First-principles data

## orthorhombic BaI2, +0.75% uniaxial strain along [100]
PBE results
remark: without LO-TO splitting
highest-frequency Γ mode without LO–TO splitting: 98 cm⁻¹

## Ga2SeTe2 in R-3m, No. 166, on the lattice of Sb2SeTe2
SCAN results
D(E) averaged from about 0.2 eV below to about 0.2 eV above E_F: 0.439 states/eV per atom